| Crystal | Symmetry | System | Theory | Remark | Result |
|---|---|---|---|---|---|
| Ga4Al2PAs5 | R3 | - | DFT-HSE06 | - | energy of formation -0.52 eV/atom |
| K4Ca4AsP3 | I4mm | - | DFT-PBEsol | - | energy of formation -0.81 eV/atom |
| ScFe6Ge4 | R-3m | Al at the Ge position (10-fold site), on 1 of 16 sublattice sites | DFT-r2SCAN | not the ground state | substitution energy -0.03 eV |
| (010)-oriented Hf2NbVN4 surface | Cm | film thickness 4.7 Å | DFT-r2SCAN | - | density of states within about 0.2 eV of the Fermi level 0.487 states/eV per atom |